B2 Ba2 Cd1 O6 (space group C2/m) by r2SCAN -> crystallographic density Dx 5.58 g/cc, energy relative to competing phases -28 meV atom⁻¹, atomization energy per atom 5.84 eV/atom
Au1 Lu1 Sn1 (space group F-43m) by BEEF-vdW -> crystallographic density Dx 10.79 g/cc, N(EF) 0.07 per eV per atom
In1 Pb1 Pd1 (space group F-43m) by r2SCAN -> crystallographic density Dx 10.02 g/cc, energy relative to competing phases 55 meV atom⁻¹, atomization energy per atom 3.44 eV/atom, N(EF) 0.37 per eV per atom
Au1 Na1 Sn1 (space group Pnma) by r2SCAN -> crystallographic density Dx 8.04 g/cc, energy relative to competing phases -36 meV atom⁻¹, atomization energy per atom 2.97 eV/atom, N(EF) 0.23 per eV per atom
Ca1 N2 (space group C2/c) by r2SCAN -> crystallographic density Dx 2.93 g/cc, energy relative to competing phases 22 meV atom⁻¹, N(EF) 0.43 per eV per atom
Ac1 K1 O2 (space group R-3m) by r2SCAN -> crystallographic density Dx 6.14 g/cc, atomization energy per atom 5.29 eV/atom
H1 K2 (space group P-3m1) by r2SCAN+rVV10 -> crystallographic density Dx 1.20 g/cc, energy relative to competing phases 79 meV atom⁻¹, atomization energy per atom 1.52 eV/atom, N(EF) 0.27 per eV per atom
Rb2ZrS3 (space group Cmcm) by r2SCAN+rVV10 -> crystallographic density Dx 3.26 g/cc, energy relative to competing phases -73 meV atom⁻¹, atomization energy per atom 4.55 eV/atom
Au1 Cs1 H2 O2 (space group C2) by r2SCAN -> crystallographic density Dx 5.70 g/cc, atomization energy per atom 3.42 eV/atom
Be1 Li1 N1 (space group P4/nmm) by r2SCAN -> crystallographic density Dx 2.31 g/cc, energy relative to competing phases 37 meV atom⁻¹, atomization energy per atom 4.34 eV/atom
Li2 N2 Th1 (space group P-3) by r2SCAN -> crystallographic density Dx 6.98 g/cc, energy relative to competing phases -118 meV atom⁻¹, atomization energy per atom 4.95 eV/atom; vs observed: density = 6.98 g/cm³ (X-ray density)
H2 O2 Sn1 (space group Fdd2) by r2SCAN+rVV10 -> crystallographic density Dx 4.27 g/cc, energy relative to competing phases 90 meV atom⁻¹, atomization energy per atom 3.90 eV/atom
LuNi2Si3 (space group I4/mmm) by r2SCAN -> crystallographic density Dx 7.18 g/cc, atomization energy per atom 5.30 eV/atom, N(EF) 0.396 per eV per atom
Li2 O5 Sc3 (space group C2/m) by PBEsol -> crystallographic density Dx 3.81 g/cc, N(EF) 0.21 per eV per atom
PdCl3 (space group Immm) by r2SCAN+rVV10 -> crystallographic density Dx 4.10 g/cc, atomization energy per atom 2.72 eV/atom, N(EF) 0.38 per eV per atom
B10 N2 Zr7 (space group R-3m) by r2SCAN -> crystallographic density Dx 6.35 g/cc, energy relative to competing phases 6 meV atom⁻¹, atomization energy per atom 7.10 eV/atom, N(EF) 0.12 per eV per atom
Na3TlF6 (space group R3) by r2SCAN -> crystallographic density Dx 4.50 g/cc, energy relative to competing phases 3 meV atom⁻¹, atomization energy per atom 3.67 eV/atom
Rb2Th2P3F (space group R-3m) by r2SCAN -> crystallographic density Dx 5.51 g/cc, energy relative to competing phases -5 meV atom⁻¹, atomization energy per atom 4.78 eV/atom
Cd1 Cs2 Sn4 (space group Imm2) by r2SCAN+rVV10 -> crystallographic density Dx 4.33 g/cc, energy relative to competing phases 60 meV atom⁻¹, atomization energy per atom 2.62 eV/atom
cubic CuTi2S4 by PBEsol -> crystallographic density Dx 3.97 g/cc, N(EF) 0.62 per eV per atom
Co2 H6 La1 (space group Cmmm) by r2SCAN -> crystallographic density Dx 5.66 g/cc, energy relative to competing phases 53 meV atom⁻¹, atomization energy per atom 3.41 eV/atom
H6 Li1 Pd1 Sr2 (space group P4/mmm) by r2SCAN -> crystallographic density Dx 4.32 g/cc, energy relative to competing phases 64 meV atom⁻¹, atomization energy per atom 2.86 eV/atom
Cd1 Ga8 K3 (space group I-4m2) by r2SCAN -> crystallographic density Dx 4.38 g/cc, energy relative to competing phases 34 meV atom⁻¹, atomization energy per atom 2.38 eV/atom, N(EF) 0.28 per eV per atom
Mg1 Pt1 (space group Pm-3m) by r2SCAN -> crystallographic density Dx 11.81 g/cc, energy relative to competing phases 31 meV atom⁻¹, atomization energy per atom 4.58 eV/atom, N(EF) 0.45 per eV per atom
TaRuH3 (space group Pm-3m) by r2SCAN -> crystallographic density Dx 11.67 g/cc, N(EF) 0.59 per eV per atom
F12 H1 Ir2 Na5 (space group C2), spin polarization neglected by r2SCAN -> crystallographic density Dx 4.62 g/cc, atomization energy per atom 3.91 eV/atom
Cu2 P5 Si3 (space group Cm) by r2SCAN -> crystallographic density Dx 3.43 g/cc, energy relative to competing phases 39 meV atom⁻¹, atomization energy per atom 4.10 eV/atom, N(EF) 0.19 per eV per atom
TiGe2 (space group Cmcm) by r2SCAN -> crystallographic density Dx 6.65 g/cc, atomization energy per atom 4.55 eV/atom, N(EF) 0.261 per eV per atom; vs observed: TiGe2 (TiSi2 type, Fddd): density = 6.69 g/cm³ (X-ray)
O1 Te1 Th1 (space group P4/nmm) by rev-vdW-DF2 -> crystallographic density Dx 9.63 g/cc; vs observed: density = 9.72 g/cm³ (PbFCl type, X-ray density, X-ray diffraction)
CuReO3F2 (space group P21/m) by r2SCAN -> crystallographic density Dx 6.14 g/cc, energy relative to competing phases 35 meV atom⁻¹, atomization energy per atom 4.86 eV/atom
CaCu5-type LaNi5 by r2SCAN -> crystallographic density Dx 8.56 g/cc, energy relative to competing phases -42 meV atom⁻¹, atomization energy per atom 4.77 eV/atom, N(EF) 0.70 per eV per atom; vs observed: density = 8.3 g/cm³ (298 K, as-cast)
Br1 Cd1 S2 Sb1 (space group C2/m) by r2SCAN+rVV10 -> crystallographic density Dx 5.12 g/cc, energy relative to competing phases -19 meV atom⁻¹, atomization energy per atom 3.00 eV/atom